Calculated properties

Crystal & Space group & Method & Result \\
\hline
LaRhAs & P$\bar{6}$m2, hexagonal & r2SCAN meta-GGA & number of 5d electrons per lanthanum atom in filled states 1.9; number of 4f electrons per lanthanum atom in filled states 0.2; band center ε_4f − E$_{F}$ of occupied La states -1.53 eV; number of 4d electrons per rhodium atom in filled states 8.4; band center ε_4d − E$_{F}$ of occupied Rh states -2.13 eV; number of 4s electrons per arsenic atom in filled states 1.5 \\
Mg$_{6}$Au$_{2}$Al & Immm, orthorhombic & r2SCAN meta-GGA & ⟨q$_{Bader}$⟩(Mg) 1.43 e; ⟨q$_{Bader}$⟩(Au) -3.27 e; ⟨q$_{Bader}$⟩(Al) -2.02 e \\
MnFe(PO$_{4}$)$_{2}$ & Pmn2$_{1}$, orthorhombic & r²SCAN+U shifted to the HSE06 gap & RI (long-wavelength limit) 1.85; electronic dielectric constant 3.43; n at 589 nm 1.92; Δn(λ → ∞) 0.087; optical anisotropy Δn (589 nm) 0.107; Abbe value 15 \\
SrCu$_{2}$Ag & R3m, rhombohedral & r2SCAN meta-GGA & ⟨q$_{Bader}$⟩(Sr) 1.37 e; ⟨q$_{Bader}$⟩(Cu) -0.35 e; ⟨q$_{Bader}$⟩(Ag) -0.66 e \\
ErHg & Pm$\bar{3}$m, cubic & r2SCAN meta-GGA & 400–700 nm absorption cross section per volume of a sphere in water in the small-particle limit 16 μm²/μm³; 700–1350 nm absorption cross section per volume of a sphere in water in the small-particle limit 7.7 μm²/μm³ \\
CsKMoF6 & P-31c & r²SCAN+U & density of states effective mass for electrons 11 m₀; effective density of states in the conduction band at 300 K 8.7e+20 cm^-3; splitting between the lowest CB and the next like-spin CB 0.00 eV; separation between E$_{c}$↑ and E$_{c}$↓ 1.08 eV; density-of-states mass m$_{d}$* for holes 23 m₀; valence band effective density of states N$_{v}$ at 300 K 2.8e+21 cm^-3 \\
U$_{2}$Co$_{3}$Si & P6$_{3}$/mmc, hexagonal & r2SCAN meta-GGA & interband ε$_{2}$ at 3 eV 22; interband ε$_{2}$ at 5 eV 12 \\
La$_{3}$Ag$_{2}$Ga$_{4}$ & C2/m, monoclinic & r2SCAN meta-GGA & unscreened Drude plasma frequency ħω_p 2.52 eV; minimum unscreened ħω_p over polarizations 2.31 eV; position of the lowest plasmon resonance 12.37 eV; plasmonic quality factor −ε$_{1}$/ε$_{2}$ at 633 nm 0.14; solar absorptivity of the opaque material 44 %; T$_{vis}$ of a 10 nm film 25 % \\
Rb$_{2}$MnSeS$_{2}$ & C2/m, monoclinic & r²SCAN+rVV10 & computed direct band gap 0.41 eV \\
Li$_{6}$NpO$_{6}$ & R$\bar{3}$m, rhombohedral & r²SCAN+U & magnetization M 0.00 Bohr magnetons per atom \\
Ca$_{3}$Pt$_{7}$Zn$_{2}$ & R$\bar{3}$m, rhombohedral & r2SCAN meta-GGA & cell volume per atom 18.1 A^3/atom \\
La$_{3}$Zn$_{2}$In$_{4}$ & C2/m, monoclinic & r2SCAN meta-GGA & second-order elastic constant C$_{11}$ 104 GPa; second-order elastic constant C$_{12}$ 40.2 GPa; second-order elastic constant C$_{13}$ 24.7 GPa; second-order elastic constant C$_{22}$ 130 GPa; second-order elastic constant C$_{23}$ 30.1 GPa; second-order elastic constant C$_{33}$ 116 GPa \\